Simulation summary

At the PET-OMat-S+D3(BJ) (machine-learned potential) level, a Sn substitutional on Al (site 1 of 2) in InAl$_2$As$_3$ [P3m1, trigonal] (-1% (0001) biaxial strain ({111} of the parent cubic lattice), 1 out of 8 replaced) shows a substitution energy of 1.13 eV.
According to LDA, a two-dimensional crystal of HfS$_3$ [P2$_1$/m, monoclinic] (N = 2 layers) has an ionization energy of 6.04 eV.
At the TPSS level, a neutral vacancy on the Al sublattice in AlBN$_2$ [P-4m2, tetragonal] (supercell size: 64 atoms, reference: pure elements) (remark: doubtful: it includes the strain energy of another functional's geometry) shows a formation energy of 6.89 eV.
According to PBEsol, Cs$_2$SnBrCl$_5$ [I4mm, tetragonal] has a volume of 31.6 Å³ per atom.
At the PET-OMat-S (machine-learned potential) level, InGaSe2 [P4/nbm] shows a volume of 26.8 Å³ per atom.
According to PBE, Re$_2$C(10-10) [P6$_3$/mmc, hexagonal] (5.0 Å thick) has a mean distance to the nearest neighbour of 2.051 Å, a distance between the film's outermost nuclei of 4.152 Å and a shortest distance between two atoms of 2.049 Å.
According to PBE, antifluorite Mg$_2$Sn(111) [Fm-3m, cubic] (3.9 Å thick) has an electron affinity of 3.37 eV.
At the PBEsol level, a N substitutional on O (3-fold site) in gamma-HMnO$_2$ [P2$_1$/c, monoclinic] (sublattice concentration 1/16) shows a calculated gap between filled and empty levels of 0.092 eV.
At the PBEsol level, Nb$_2$AsP(010) [Imm2, orthorhombic] (6.8 Å thick) shows a surface energy of 2.68 J/m².
At the PBE level, Ti$_2$Pd$_3$(001) [Cmcm, orthorhombic] (4.6 Å thick) (remark: doubtful: it includes the strain energy of another functional's geometry) shows a surface energy of 1.60 J/m².
At the LDA level, a (110) film of BeSnP2 (about 10 Å thick (on the ordered crystal's own axes)) shows an ionization energy of 5.30 eV.
At the PBE level, a Cl substitutional on Se (site 2 of 2) in Pb$_5$S$_2$Se$_3$ [C2/m, monoclinic] (16.7% Cl doping) shows a lattice constant a of 14.51 Å, a lattice constant b of 4.315 Å, a lattice constant c of 10.68 Å, a mean distance from the doped site to its 6 nearest neighbours of 3.189 Å and a change in volume per atom of 0.582 %.
At the LDA level, MgHgSe$_2$ [P3m1, trigonal] shows a formation energy of -0.69 eV per atom.
According to PBE, a Cu substitutional on Co in Li$_2$CoCl$_4$ [Cmmm, orthorhombic] (sublattice concentration 1/4) has a lattice constant a of 7.335 Å, a lattice constant b of 10.28 Å, a lattice constant c of 3.625 Å, a mean distance from the doped site to its 6 nearest neighbours of 2.496 Å and a change in volume per atom of -0.053 %.
At the PBEsol level, a C substitutional on N (site 5 of 8) in GeSi$_2$N$_4$ [Pm, monoclinic] (sublattice concentration 1/16) shows a lattice constant a of 7.787 Å, a lattice constant b of 2.982 Å, a lattice constant c of 7.761 Å, a mean distance from the doped site to its 3 nearest neighbours of 1.843 Å and a change in volume per atom of 1.107 %.
At the PBEsol level, Br substituting for Se in LiSnTeSe [R3m] (14.3% Br) shows a density of states within about 0.4 eV of the Fermi level of 0.357 states/eV per atom.
At the PBEsol+D3 level, a neutral Si interstitial in SiP$_2$ [Pbam, orthorhombic] (48-atom supercell, P-rich conditions) (remark: doubtful: it includes the strain energy of another functional's geometry) shows a formation energy of 2.33 eV.
According to PBEsol, SnHfSi2O8 [P-1] has an electron effective mass of 0.38 electron masses.
According to HSE06, wurtzite HgTe(10-10) (15.9 Å thick) has an electron affinity of 4.55 eV. In experiments on HgTe (F-43m), the electron affinity is 5.5 eV.
At the HSE06 level, a two-dimensional crystal of Al$_4$Ga$_2$Te$_3$Se$_3$ shows a calculated widest gap near the Fermi level of 2.434 eV and a calculated gap between filled and empty levels of 2.434 eV.
At the SevenNet-l3i5 (machine-learned potential) level, MnFeCo$_2$P$_2$ [Pmn2$_1$, orthorhombic] shows a transverse speed of sound in a polycrystal of 2.863 km/s and an elastic Debye temperature of 427.7 K.
At the SCAN level, vacancy-ordered double perovskite Rb$_2$PdCl$_6$(111) (17.1 Å thick) shows an ionization energy of 7.02 eV.
According to PBEsol, S substituting for N (site 2 of 2) in δ-MoN [P63mc] (1 in 16) has a lattice constant a of 5.731 Å, a lattice constant c of 5.686 Å, a mean distance from the doped site to its 6 nearest neighbours of 2.352 Å and a change in volume per atom of 2.737 %.
At the rVV10 level, a neutral Ge-on-S antisite defect in Ge$_4$SSe$_3$ [Pm, monoclinic] (cell size N$_{atoms}$ = 32) shows a mean outward shift of the defect site's first shell of neighbours of 0.163 Å and a largest shift of a host atom of 0.269 Å.